Relaxed structures from a DFT study of interstitial O near the interface of orthorhombic Hf0.5Zr0.5O2(100) on amorphous SiO2

They can include metastable forms and reference structures, such as a clean host or a free molecule. Learned potentials proposed many of the starting structures, and made any amorphous part.

A periodic cell (Hf25O175Si37Zr25, charge -1, net moment 1 μB), relaxed in r2SCAN:
262
Lattice="11.3069 0 0 0.0483 11.343 0 0 0 25.8547" pbc="T T T"
O 9.694 7.976 0.013
O 11.202 10.246 0.023
O 6.734 1.054 0.147
O 2.888 5.995 0.157
O 4.963 7.628 0.228
O 9.311 1.871 0.286
O 0.358 6.769 0.311
O 7.275 8.826 0.25
O 4.88 4.103 0.396
O 2.453 10.905 0.38
Zr 2.421 1.826 0.961
Zr 9.121 4.111 0.952
Hf 1.107 4.963 0.956
Hf 3.569 9.294 1.08
Zr 11.304 8.591 1.197
Zr 4.65 5.824 1.305
Zr 6.84 10.683 1.273
Hf 10.47 0.593 1.435
Hf 5.911 2.766 1.357
Hf 8.235 7.385 1.405
O 8.805 10.721 1.726
O 4.255 1.58 1.774
O 10.925 3.668 1.818
O 6.604 6.176 1.857
O 1.876 8.421 1.868
O 7.691 3.306 2.428
O 2.027 3.393 2.433
O 5.328 10.065 2.406
O 0.944 1.07 2.456
O 8.901 5.593 2.579
O 9.917 7.91 2.561
O 6.489 1.005 2.721
O 3.196 5.563 2.655
O 4.173 7.888 2.653
O 11.042 10.22 2.678
O 0.697 6.104 2.923
O 5.288 4.019 2.996
O 7.489 8.655 2.962
O 3.02 10.695 3.017
O 9.788 1.6 3.098
Zr 4.61 0.497 3.628
Zr 0.26 2.835 3.624
Zr 2.431 7.313 3.628
Zr 7.067 5.1 3.659
Zr 9.277 9.68 3.73
Hf 7.946 1.801 4.015
Hf 3.426 4.059 4.023
Hf 10.309 6.283 4.021
Hf 5.656 8.572 3.971
Hf 1.266 10.864 3.984
O 3.48 1.966 4.438
O 10.322 4.218 4.504
O 5.829 6.51 4.473
O 1.235 8.773 4.477
O 8.082 11.085 4.507
O 0.505 1.263 5.028
O 5.067 10.32 5.04
O 7.288 3.541 5.066
O 2.751 5.794 5.12
O 9.565 8.074 5.053
O 1.675 3.536 5.224
O 8.468 5.808 5.226
O 3.937 8.062 5.242
O 6.153 1.29 5.282
O 10.717 10.363 5.259
O 9.153 1.992 5.74
O 4.676 4.227 5.711
O 0.19 6.503 5.703
O 6.953 8.787 5.672
O 2.483 11.056 5.703
Zr 2.303 1.78 6.295
Zr 9.1 4.06 6.313
Zr 4.566 6.33 6.291
Zr 0.073 8.615 6.274
Zr 6.851 10.894 6.288
Hf 10.356 0.613 6.62
Hf 8.109 7.411 6.61
Hf 3.662 9.656 6.626
Hf 5.854 2.857 6.666
Hf 1.36 5.113 6.664
O 10.942 3.959 7.143
O 6.412 6.206 7.147
O 1.942 8.518 7.099
O 8.685 10.781 7.143
O 4.141 1.716 7.177
O 0.83 1.099 7.596
O 9.892 7.929 7.626
O 7.612 3.429 7.747
O 3.14 5.629 7.696
O 5.424 10.207 7.69
O 4.318 7.927 7.838
O 11.041 10.196 7.818
O 6.557 1.131 7.872
O 1.965 3.37 7.926
O 8.771 5.671 7.855
O 0.735 6.245 8.326
O 7.509 8.52 8.33
O 3.059 10.759 8.348
O 9.749 1.749 8.366
O 5.227 3.943 8.439
Zr 6.945 5.203 8.944
Zr 2.505 7.418 8.867
Zr 9.221 9.712 8.894
Zr 4.774 0.602 8.964
Zr 0.143 2.863 8.956
Hf 10.211 6.422 9.184
Hf 1.226 10.815 9.153
Hf 5.691 8.678 9.339
Hf 7.893 1.931 9.358
Hf 3.398 3.979 9.36
O 1.187 8.751 9.619
O 10.295 4.369 9.796
O 3.464 1.908 9.907
O 5.783 6.608 9.874
O 8.371 11.29 9.948
O 0.566 1.193 10.105
O 9.627 8.149 10.219
O 2.676 5.793 10.266
O 5.055 10.388 10.324
O 6.191 1.301 10.404
O 8.375 5.993 10.424
O 3.818 8.17 10.406
O 10.73 10.355 10.361
O 7.238 3.71 10.493
O 1.567 3.516 10.633
O 7.077 9.007 10.923
O 11.314 6.555 11.013
O 9.196 2.223 11.052
O 4.524 4.205 11.088
O 2.277 10.854 11.093
Zr 0.173 8.672 11.447
Zr 2.166 1.539 11.499
Zr 9.031 4.271 11.484
Zr 4.359 6.387 11.46
Hf 9.986 0.425 11.617
Zr 6.732 11.032 11.631
Hf 1.206 5.262 11.868
Hf 8.269 7.583 11.867
O 1.876 8.272 12.258
Hf 3.487 9.485 12.264
Hf 5.858 3.537 12.462
O 10.848 3.999 12.505
O 0.254 1.497 12.605
O 8.443 11.18 12.584
O 5.919 5.715 12.662
O 4.71 7.859 12.841
O 2.945 5.831 12.915
O 8.849 5.846 12.924
O 9.873 8.262 12.884
O 10.967 10.398 12.925
O 3.432 1.134 12.994
O 6.022 1.542 13.004
O 5.216 10.574 13.085
O 1.848 3.33 13.317
Si 0.25 2.878 13.408
O 7.757 3.758 13.373
O 7.159 7.99 13.417
Si 4.814 0.703 13.725
O 0.687 5.954 13.738
O 4.454 3.571 13.848
Si 5.982 6.966 13.873
Si 10.321 9.375 14.006
O 2.769 9.893 14.112
Si 8.164 5.127 14.235
Si 2.147 6.181 14.357
Si 3.007 3.583 14.522
O 0.3 8.86 14.813
O 11.019 2.728 14.874
O 6.939 5.926 14.872
O 4.965 7.154 15.149
Si 1.889 9.028 15.131
O 9.167 9.632 15.117
O 2.424 7.507 15.189
O 2.611 4.934 15.293
O 4.811 0.836 15.362
O 9.225 4.967 15.447
O 2.782 2.381 15.583
O 0.368 0.368 15.968
Si 11.053 1.83 16.206
Si 4.101 1.897 16.385
O 9.636 7.426 16.492
O 9.507 1.625 16.623
O 5.002 3.248 16.595
Si 9.248 8.997 16.625
O 1.83 9.65 16.651
Si 9.59 5.838 16.768
Si 0.585 10.564 17.121
O 0.534 2.688 17.326
O 7.488 3.134 17.304
O 10.971 5.185 17.317
O 7.825 9.173 17.43
O 10.475 9.777 17.369
Si 6.032 3.641 17.771
O 3.725 1.396 17.89
Si 8.693 2.241 17.868
O 8.6 5.595 18.006
Si 11.137 3.842 18.213
O 6.079 5.204 18.208
O 0.865 0.023 18.496
O 8.085 1.011 18.71
O 9.731 3.169 18.717
Si 7.109 8.929 18.89
Si 7.372 5.841 18.988
O 5.609 2.76 19.065
O 5.492 9.038 19.182
O 7.393 7.408 19.321
Si 4.305 1.852 19.351
O 0.742 4.204 19.474
O 1.304 6.848 19.706
O 7.795 9.998 19.893
Si 0.352 10.936 19.949
Si 8.478 0.087 19.97
O 0.596 9.353 20.008
O 10.101 11.234 20.049
O 4.76 0.528 20.134
O 3.349 2.66 20.406
O 7.533 5.073 20.404
Si 1.212 5.395 20.427
O 3.109 8.696 20.414
Si 1.567 8.21 20.553
Si 4.717 8.773 20.604
O 2.686 5.104 20.987
O 1.014 0.396 21.142
O 5.134 4.366 21.215
O 8.054 0.876 21.29
O 5.227 7.426 21.351
Si 3.628 3.898 21.453
Si 4.727 0.151 21.712
Si 6.646 4.623 21.678
O 0.211 5.509 21.698
O 5.092 9.921 21.693
O 1.059 7.955 22.078
O 7.274 3.255 22.244
O 3.297 0.408 22.361
Si 7.28 1.66 22.43
O 5.787 1.05 22.539
Si 1.725 0.636 22.558
O 6.562 5.77 22.825
Si 0.471 6.636 22.84
Si 5.502 7.002 22.894
O 3.436 3.64 23.048
O 1.431 2.123 23.135
O 4.13 6.644 23.656
O 10.418 6.78 23.691
O 6.191 8.21 23.749
O 1.261 10.911 23.674
O 8.116 1.399 23.792
O 1.646 6.229 23.85
Si 2.537 2.832 24.136
Si 2.865 6.938 24.667
O 3.319 1.704 24.969
O 2.703 8.47 25.151
Si 7.934 1.897 25.292
Si 10.204 6.435 25.278
Si 5.891 8.661 25.257
Si 1.153 11.085 25.262
O 1.888 3.573 25.48
O 10.697 4.788 25.522
O 7.442 3.399 25.643
O 5.219 10.088 25.634
O 0.596 1.21 25.778
O 8.651 5.888 25.813

A periodic cell (Hf25O175Si37Zr25, charge -1, net moment 1 μB), relaxed in r2SCAN:
262
Lattice="11.3069 0 0 0.0483 11.343 0 0 0 25.8547" pbc="T T T"
O 9.687 7.985 0.015
O 11.185 10.262 0.039
O 6.728 1.065 0.156
O 2.877 6.004 0.153
O 4.944 7.645 0.224
O 9.306 1.88 0.283
O 0.353 6.783 0.313
O 7.264 8.837 0.251
O 4.877 4.118 0.394
O 2.443 10.918 0.376
Zr 2.411 1.841 0.97
Zr 9.112 4.123 0.961
Hf 1.1 4.983 0.98
Hf 3.557 9.303 1.075
Zr 11.293 8.602 1.205
Zr 4.642 5.838 1.303
Zr 6.835 10.693 1.282
Hf 10.46 0.61 1.449
Hf 5.904 2.78 1.361
Hf 8.226 7.397 1.41
O 8.799 10.739 1.734
O 4.249 1.594 1.771
O 10.914 3.685 1.834
O 6.596 6.193 1.852
O 1.866 8.437 1.872
O 7.684 3.317 2.429
O 2.017 3.408 2.445
O 5.311 10.08 2.398
O 0.936 1.087 2.47
O 3.176 5.577 2.642
O 8.89 5.609 2.592
O 9.909 7.923 2.568
O 6.481 1.019 2.735
O 4.164 7.901 2.652
O 11.036 10.234 2.689
O 0.685 6.121 2.932
O 5.279 4.042 2.994
O 7.481 8.682 2.957
O 3.008 10.714 3.024
O 9.785 1.618 3.112
Zr 4.597 0.511 3.63
Zr 0.252 2.859 3.641
Zr 2.423 7.33 3.633
Zr 7.059 5.118 3.666
Zr 9.278 9.687 3.74
Hf 7.945 1.818 4.026
Hf 3.42 4.083 4.024
Hf 10.302 6.295 4.042
Hf 5.65 8.59 3.966
Hf 1.256 10.886 3.995
O 3.479 1.991 4.433
O 10.319 4.235 4.524
O 5.828 6.533 4.461
O 1.232 8.793 4.487
O 8.088 11.096 4.51
O 0.502 1.291 5.05
O 5.066 10.338 5.026
O 7.288 3.558 5.06
O 2.75 5.812 5.108
O 9.556 8.088 5.067
O 1.674 3.564 5.242
O 8.468 5.821 5.245
O 3.928 8.084 5.239
O 6.181 1.296 5.304
O 10.717 10.385 5.275
O 4.671 4.25 5.716
O 0.188 6.524 5.721
O 6.949 8.796 5.675
O 2.461 11.087 5.713
O 9.158 2.01 5.762
Zr 2.311 1.823 6.307
Zr 9.091 4.082 6.349
Zr 4.558 6.362 6.299
Zr 0.069 8.627 6.289
Zr 6.875 10.896 6.282
Hf 10.38 0.644 6.63
Hf 8.096 7.405 6.63
Hf 3.636 9.677 6.606
Hf 5.848 2.876 6.656
Hf 1.383 5.147 6.697
O 4.16 1.665 7.106
O 6.396 6.191 7.138
O 1.925 8.527 7.11
O 10.948 3.99 7.181
O 8.705 10.829 7.155
O 0.853 1.149 7.634
O 9.883 7.946 7.645
O 5.405 10.256 7.648
O 7.588 3.442 7.724
O 3.136 5.739 7.673
O 4.291 8.013 7.85
O 11.053 10.228 7.838
O 6.569 1.141 7.924
O 8.731 5.691 7.892
O 2.029 3.454 7.967
O 7.509 8.608 8.309
O 9.776 1.773 8.399
O 5.163 3.837 8.449
O 0.738 6.271 8.367
O 3.059 10.73 8.361
Zr 4.781 0.599 8.904
Zr 2.518 7.435 8.89
Zr 9.225 9.736 8.895
Zr 0.203 2.905 8.982
Zr 6.817 5.21 9.024
Hf 10.185 6.41 9.198
Hf 1.229 10.842 9.178
Hf 7.954 1.931 9.329
Hf 5.7 8.765 9.288
Hf 3.442 3.921 9.579
O 1.192 8.762 9.64
O 3.202 1.728 9.652
O 5.732 6.76 9.672
O 10.289 4.367 9.835
O 8.29 11.287 9.95
O 0.539 1.206 10.169
O 9.595 8.146 10.238
O 2.738 5.803 10.306
O 5.14 10.502 10.277
O 7.35 3.663 10.396
O 8.372 5.979 10.446
O 10.7 10.363 10.379
O 3.869 8.274 10.536
O 6.173 1.468 10.552
O 1.51 3.551 10.636
O 5.026 4.653 10.892
O 7.044 9.009 10.942
O 11.316 6.562 11.043
O 9.183 2.21 11.148
O 2.193 10.802 11.135
O 3.852 2.679 11.335
Zr 9.027 4.287 11.524
Zr 4.452 6.541 11.475
Zr 0.165 8.677 11.457
Zr 2.152 1.508 11.579
Hf 10.03 0.436 11.667
Zr 6.758 10.995 11.679
Hf 1.228 5.283 11.873
Hf 8.236 7.598 11.855
Hf 5.834 3.066 12.014
O 6.395 6.535 12.175
O 1.854 8.271 12.336
Hf 3.335 9.618 12.436
O 10.856 4.009 12.551
O 8.478 11.163 12.594
O 0.269 1.491 12.672
O 3.019 5.829 12.866
O 9.906 8.212 12.897
O 8.775 5.844 13.022
O 11.002 10.356 12.975
O 3.364 0.685 13.069
O 6.006 1.296 13.083
O 5.256 10.354 13.15
O 7.398 3.861 13.212
O 1.893 3.273 13.302
O 4.604 7.819 13.257
Si 0.276 2.895 13.446
O 4.536 3.467 13.594
Si 6.117 7.346 13.608
O 7.325 8.37 13.579
Si 4.803 0.466 13.806
O 0.798 5.862 13.801
Si 10.344 9.306 14.032
Si 7.772 5.187 14.14
O 2.705 9.829 14.312
Si 3.166 3.519 14.4
Si 2.277 6.122 14.354
O 6.473 6.091 14.625
O 11.039 2.705 14.908
O 0.284 8.72 14.87
O 9.209 9.642 15.142
O 2.871 4.877 15.213
O 2.502 7.407 15.286
Si 1.845 8.891 15.275
O 4.812 0.675 15.434
O 2.882 2.334 15.478
O 8.644 4.988 15.496
O 0.363 0.283 16
Si 11.075 1.764 16.216
Si 4.122 1.825 16.375
O 9.488 7.364 16.449
O 9.521 1.57 16.622
O 5.061 3.156 16.552
Si 9.187 8.957 16.622
Si 9.382 5.771 16.714
O 1.734 9.51 16.793
O 10.782 5.01 17.036
Si 0.509 10.492 17.183
O 0.554 2.636 17.331
O 7.502 3.07 17.343
O 7.753 9.154 17.413
O 10.402 9.697 17.428
Si 6.04 3.58 17.763
O 3.685 1.393 17.887
Si 8.707 2.167 17.877
Si 11.082 3.823 18.113
O 8.63 5.577 18.122
O 6.088 5.157 18.156
O 0.751 0.018 18.525
O 8.093 0.931 18.701
O 9.741 3.1 18.718
Si 7.059 8.917 18.886
Si 7.329 5.812 19.01
O 5.566 2.748 19.066
O 5.448 9.071 19.188
O 0.664 4.36 19.323
O 7.293 7.384 19.295
Si 4.255 1.849 19.356
O 1.296 6.92 19.698
O 7.785 9.943 19.903
Si 8.429 0.049 20.005
Si 0.295 10.961 20.006
O 0.562 9.387 20.078
O 4.712 0.538 20.158
O 10.047 11.231 20.18
O 3.292 2.662 20.396
O 7.465 5.064 20.429
Si 1.163 5.451 20.372
O 3.088 8.751 20.448
Si 1.553 8.251 20.59
Si 4.697 8.806 20.625
O 2.624 5.098 20.929
O 0.986 0.458 21.15
O 5.073 4.371 21.211
O 7.918 0.864 21.276
Si 3.563 3.908 21.439
O 5.204 7.449 21.353
Si 4.684 0.168 21.74
Si 6.577 4.619 21.701
O 0.175 5.539 21.657
O 5.09 9.946 21.715
O 1.058 7.955 22.108
O 7.214 3.257 22.266
O 3.249 0.401 22.38
Si 7.215 1.663 22.452
Si 1.683 0.66 22.579
O 5.716 1.078 22.588
O 6.504 5.77 22.84
Si 0.45 6.627 22.838
Si 5.469 7.021 22.9
O 3.373 3.67 23.036
O 1.392 2.143 23.159
O 4.089 6.673 23.645
O 10.399 6.77 23.691
O 1.212 10.926 23.682
O 8.089 1.401 23.79
O 1.621 6.206 23.848
O 6.175 8.219 23.751
Si 2.505 2.855 24.149
Si 2.828 6.945 24.666
O 3.302 1.728 24.967
O 2.666 8.477 25.151
Si 7.927 1.905 25.294
Si 10.196 6.442 25.285
Si 5.88 8.676 25.258
Si 1.133 11.098 25.274
O 1.871 3.588 25.501
O 10.691 4.799 25.538
O 7.437 3.408 25.642
O 5.207 10.103 25.63
O 0.586 1.224 25.791
O 8.643 5.898 25.821

A periodic cell (Hf25O175Si37Zr25, charge -1, net moment 1 μB), relaxed in r2SCAN:
262
Lattice="11.3069 0 0 0.0483 11.343 0 0 0 25.8547" pbc="T T T"
O 9.687 7.993 0
O 11.181 10.275 0.038
O 6.713 1.077 0.183
O 2.875 6.011 0.164
O 4.944 7.654 0.232
O 7.265 8.849 0.249
O 9.295 1.887 0.277
O 0.348 6.789 0.306
O 4.867 4.124 0.404
O 2.441 10.925 0.37
Zr 2.413 1.855 0.959
Zr 9.105 4.132 0.958
Hf 1.091 4.983 0.958
Hf 3.554 9.31 1.069
Zr 11.292 8.611 1.197
Zr 4.642 5.845 1.311
Zr 6.831 10.697 1.29
Hf 10.458 0.625 1.446
Hf 5.899 2.791 1.377
Hf 8.228 7.408 1.402
O 8.796 10.755 1.739
O 4.242 1.605 1.776
O 10.912 3.691 1.825
O 6.598 6.203 1.852
O 1.862 8.45 1.872
O 7.686 3.329 2.435
O 2.021 3.428 2.433
O 5.308 10.094 2.405
O 0.938 1.103 2.463
O 8.896 5.622 2.583
O 9.906 7.939 2.56
O 3.195 5.6 2.67
O 4.158 7.927 2.661
O 11.036 10.249 2.688
O 6.473 1.034 2.755
O 0.693 6.138 2.927
O 5.282 4.055 3
O 7.479 8.698 2.953
O 3.005 10.731 3.024
O 9.784 1.631 3.111
Zr 4.589 0.521 3.635
Zr 0.258 2.872 3.631
Zr 2.422 7.347 3.636
Zr 7.063 5.134 3.665
Zr 9.273 9.711 3.738
Hf 7.946 1.828 4.035
Hf 3.424 4.101 4.036
Hf 10.307 6.317 4.029
Hf 5.65 8.607 3.973
Hf 1.255 10.902 3.994
O 3.491 2.011 4.447
O 10.328 4.256 4.511
O 5.823 6.55 4.461
O 1.238 8.812 4.492
O 8.09 11.114 4.521
O 0.507 1.305 5.04
O 5.065 10.355 5.036
O 7.291 3.575 5.062
O 2.749 5.838 5.135
O 9.569 8.111 5.061
O 1.677 3.58 5.235
O 8.473 5.847 5.228
O 6.185 1.311 5.338
O 3.944 8.102 5.264
O 10.72 10.404 5.28
O 4.684 4.276 5.709
O 0.188 6.542 5.716
O 6.964 8.827 5.669
O 2.478 11.105 5.712
O 9.169 2.033 5.761
Zr 2.308 1.83 6.305
Zr 9.108 4.103 6.327
Zr 4.57 6.372 6.305
Zr 0.079 8.656 6.296
Zr 6.857 10.91 6.308
Hf 10.375 0.658 6.635
Hf 8.12 7.446 6.614
Hf 3.651 9.704 6.63
Hf 5.86 2.902 6.672
Hf 1.365 5.163 6.685
O 6.426 6.25 7.108
O 1.935 8.57 7.122
O 4.141 1.75 7.17
O 10.952 4.004 7.169
O 8.69 10.858 7.168
O 0.84 1.159 7.62
O 9.896 7.975 7.647
O 7.627 3.451 7.72
O 3.153 5.689 7.716
O 5.407 10.262 7.669
O 11.048 10.248 7.844
O 2 3.428 7.945
O 8.767 5.716 7.863
O 4.284 8.015 7.875
O 6.529 1.183 7.98
O 0.753 6.299 8.349
O 7.514 8.601 8.324
O 9.781 1.775 8.425
O 5.226 3.972 8.4
O 3.067 10.837 8.374
Zr 6.907 5.251 8.948
Zr 2.516 7.474 8.916
Zr 9.227 9.764 8.904
Zr 4.745 0.675 8.981
Zr 0.201 2.914 8.994
Hf 10.21 6.45 9.204
Hf 1.236 10.883 9.194
Hf 5.702 8.753 9.319
Hf 7.944 1.946 9.355
Hf 3.422 4.086 9.39
O 1.204 8.801 9.648
O 5.712 6.687 9.687
O 10.323 4.394 9.832
O 3.517 1.992 9.976
O 8.27 11.291 9.957
O 0.661 1.276 10.156
O 9.606 8.187 10.241
O 2.717 5.876 10.283
O 5.16 10.515 10.282
O 7.304 3.713 10.395
O 8.403 6.01 10.415
O 10.714 10.423 10.381
O 6.196 1.49 10.641
O 1.618 3.591 10.646
O 3.906 8.266 10.574
O 4.774 4.449 10.959
O 11.32 6.59 11.032
O 7.04 8.992 10.961
O 9.183 2.223 11.121
O 2.226 10.859 11.109
Zr 9.009 4.304 11.502
Zr 4.439 6.473 11.49
Zr 0.167 8.707 11.466
Zr 2.263 1.582 11.628
Hf 10.034 0.456 11.692
Zr 6.765 10.995 11.7
Hf 1.192 5.265 11.888
Hf 8.245 7.591 11.861
Hf 5.858 3.079 12.094
O 6.396 6.431 12.166
O 1.848 8.318 12.329
Hf 3.363 9.623 12.442
O 10.784 4 12.54
O 0.285 1.492 12.64
O 3.82 2.787 12.614
O 8.485 11.191 12.615
O 2.963 5.81 12.85
O 9.911 8.218 12.897
O 3.402 0.428 13.03
O 8.792 5.843 13.006
O 11.001 10.36 12.984
O 5.979 1.297 13.158
O 7.498 3.815 13.202
O 5.358 10.277 13.177
O 1.732 3.368 13.346
O 4.617 7.728 13.267
Si 0.192 2.883 13.448
Si 6.127 7.252 13.604
O 7.327 8.287 13.577
Si 4.833 0.361 13.845
O 0.75 5.889 13.799
O 4.907 3.962 13.855
Si 10.361 9.299 14.042
Si 3.276 3.512 14.147
Si 7.838 5.151 14.143
Si 2.235 6.058 14.375
O 2.781 9.727 14.354
O 6.529 6.026 14.64
O 10.865 2.604 14.866
O 0.303 8.717 14.873
O 2.868 4.784 15.127
O 9.215 9.629 15.14
O 3.06 2.295 15.232
O 2.469 7.324 15.334
Si 1.868 8.829 15.298
O 4.846 0.566 15.472
O 8.722 4.96 15.486
O 0.382 0.25 15.982
Si 11.041 1.711 16.198
Si 4.165 1.818 16.294
O 9.502 7.354 16.447
O 5.145 3.11 16.505
Si 9.2 8.946 16.622
O 9.528 1.459 16.704
Si 9.422 5.762 16.716
O 1.746 9.47 16.809
O 10.829 5.022 17.048
O 0.565 2.63 17.245
Si 0.529 10.468 17.176
O 7.555 3.069 17.365
O 7.765 9.148 17.407
O 10.417 9.682 17.426
Si 6.072 3.551 17.745
O 3.635 1.461 17.806
Si 8.732 2.144 17.922
Si 11.131 3.803 18.087
O 6.108 5.13 18.141
O 8.653 5.558 18.111
O 0.772 0.006 18.512
O 9.8 3.082 18.716
O 8.059 0.964 18.779
Si 7.064 8.9 18.873
O 5.557 2.72 19.034
Si 7.345 5.793 18.99
O 5.452 9.047 19.168
Si 4.213 1.856 19.289
O 0.728 4.321 19.3
O 7.3 7.365 19.271
O 1.288 6.902 19.678
O 7.78 9.922 19.901
Si 8.431 0.022 20.028
Si 0.303 10.947 19.988
O 4.621 0.517 20.08
O 0.578 9.376 20.072
O 10.052 11.199 20.135
O 3.281 2.676 20.357
O 7.482 5.06 20.418
Si 1.187 5.43 20.352
O 3.096 8.722 20.43
Si 1.56 8.229 20.572
Si 4.703 8.796 20.607
O 2.657 5.115 20.916
O 0.964 0.456 21.143
O 5.095 4.341 21.197
O 7.966 0.79 21.344
Si 3.576 3.903 21.413
O 5.214 7.451 21.357
O 0.202 5.506 21.645
Si 4.653 0.177 21.671
Si 6.596 4.607 21.687
O 5.089 9.961 21.673
O 1.07 7.929 22.092
O 7.253 3.246 22.236
O 3.236 0.396 22.356
Si 7.208 1.653 22.438
O 5.685 1.119 22.485
Si 1.672 0.658 22.566
O 6.507 5.756 22.83
Si 0.463 6.602 22.823
Si 5.475 7.011 22.899
O 3.373 3.661 23.01
O 1.387 2.142 23.149
O 4.098 6.664 23.653
O 10.409 6.757 23.674
O 1.207 10.93 23.678
O 8.027 1.39 23.809
O 6.177 8.211 23.754
O 1.627 6.196 23.851
Si 2.505 2.857 24.129
Si 2.832 6.941 24.666
O 3.301 1.735 24.957
O 2.669 8.475 25.148
Si 7.905 1.912 25.305
Si 10.194 6.448 25.271
Si 5.879 8.681 25.258
Si 1.129 11.109 25.269
O 1.87 3.598 25.479
O 10.685 4.803 25.528
O 5.206 10.108 25.63
O 7.423 3.419 25.651
O 0.584 1.236 25.787
O 8.64 5.907 25.813
